Simulation summary

Ba2ZrTiO6 (Fm-3m), Pb substituting for Ba, 1 in 8 by PW91 -> substitution energy 4.47 eV
CoNiBr4 (No. 10), two-dimensional (2D) nanosheet, 1 ML by rev-vdW-DF2 -> magnetic moment 0.83 μB/atom
Zr6Co7Al16 (Fm-3m), neutral Co vacancy (site 1 of 2), 29-atom cell, from the pure elements by SevenNet-0 (machine-learned potential) -> formation energy 1.44 eV
Pb3Sn3S3Te2Se (Cm) by SevenNet-0 (machine-learned potential) -> formation energy -0.44 eV/atom
Mg6SiSnGe (Imm2) by HSE06 (remark: doubtful: the step to a band edge, which was taken from another method's bands, may not hold here) -> calculated band gap 0.52 eV
Ge5SiAsP5 (Cm), sheet, 2 layers by PBE+D3(BJ) -> cleavage energy 0.51 J/m2
ordered Hf0.25Zr0.25Ti0.5O2 (No. 21) by LDA -> highest zone-centre vibration of the computed cell 862.2 cm⁻¹
orthorhombic InS, cadmium-on-indium substitution, 25% Cd doping by PBEsol -> lattice constant a 3.907 Å, lattice constant b 11.27 Å, lattice constant c 3.866 Å, mean distance from the doped site to its 4 nearest neighbours 2.700 Å, change in volume per atom -7.862 %
PbSiCTe, neutral tellurium-on-lead antisite defect in a sheet, 36-atom simulation cell, with respect to the elemental phases by PBE (remark: doubtful: it includes the strain energy of another functional's geometry) -> formation energy -0.07 eV
c-BAs by PBE -> static dielectric constant 9.9
GeSi2N4(010) (No. 11), 5.9 Å slab by HSE06 -> electron affinity 4.06 eV
Al2NP(11-20) (No. 156), 6.9 Å slab by HSEsol -> calculated smallest direct gap 2.363 eV
InAlPAs (P3m1), Mg substituting for Al, 1 in 9 by PBEsol -> lattice constant a 4.061 Å, lattice constant c 6.772 Å, mean distance from the doped site to its 4 nearest neighbours 2.556 Å, change in volume per atom 0.540 %
Mo2SSe3 (Pmn21), sheet, 2 layers by HSE06@PBE -> calculated band gap 1.59 eV
Cd3SSeTe (No. 156), neutral cadmium self-interstitial, 36-atom simulation cell, with respect to the elemental phases by MACE-MPA-0+D3(BJ) (machine-learned potential) -> formation energy 1.19 eV
MgZnSe2 (R3m) by MACE-MPA-0 (machine-learned potential) -> elastic constant C44 17.65 GPa
wurtzite CdS(11-20), 8.3 Å slab by PBE -> calculated band gap 1.96 eV [lab value: bulk CdS (P63mc): band gap 2.42 eV (bulk)]
PtPd5Si3 (Amm2), neutral Pd vacancy (site 1 of 3), 36-atom cell, from the pure elements by rev-vdW-DF2 (remark: doubtful: it includes the strain energy of another functional's geometry) -> formation energy 1.34 eV
CsCl-type RbBr(110), 11.5 Å slab by PBEsol -> electron affinity 1.56 eV
AlBN2 (No. 38) by LDA -> volume 10.1 Å³/atom
ordered MgS0.5Te0.5 (No. 8), bismuth-on-tellurium substitution, +2.4% biaxial strain in the (11-20) plane (indexed on the ordered cell), 1 in 8 by PBE -> lattice constant a 7.654 Å, lattice constant b 4.184 Å, lattice constant c 7.187 Å, mean distance from the doped site to its 4 nearest neighbours 2.847 Å, change in volume per atom -1.008 %
Ru2Ir2CuAl3 (No. 119) by PBEsol -> formation energy -0.53 eV/atom
Fe(001) (No. 225), 3.4 Å slab by PBE (remark: doubtful) -> density of states within about 0.2 eV of the Fermi level 2.553 states/eV per atom
Y3Fe2 (No. 176) by PBEsol (remark: doubtful) -> density of states within about 0.4 eV of the Fermi level 1.165 states/eV per atom, largest spin moment on one atom 0.990 μB
Hf2TiMoC4 (C2/m) by r²SCAN -> density of states within about 0.2 eV of the Fermi level 0.325 states/eV per atom
Ag(11-20) (No. 166), 4.3 Å slab by WC (remark: doubtful: it includes the strain energy of another functional's geometry) -> surface energy 1.17 J/m2 [lab value: Ag (Fm-3m): mean surface energy 1.14 J/m²]
In3Te4 (No. 227), neutral missing indium atom (4-fold site), simulation box of 28 atoms by PBEsol (remark: doubtful) -> density of states within about 0.4 eV of the Fermi level 0.173 states/eV per atom
ordered In0.75Ga0.25N (No. 6), neutral indium-on-gallium antisite defect, simulation box of 32 atoms by PBE -> mean outward shift of the defect site's first shell of neighbours 0.160 Å, largest shift of a host atom 0.169 Å
PtAs2 (No. 164) by LDA -> density of states within about 0.4 eV of the Fermi level 0.427 states/eV per atom
ordered BiSbSe0.5Te2.5 (No. 6) by PET-OMat-S+D3(BJ) (machine-learned potential) -> formation energy -0.21 eV/atom
ordered Bi2Te1.5S1.5, two-dimensional (2D) nanosheet by PBE -> energy of mixing from Bi2Te3 and Bi2S3 as such sheets 40.90 meV/atom
ZnSiN2 (R3m) by PBE (remark: doubtful) -> static dielectric constant 11.4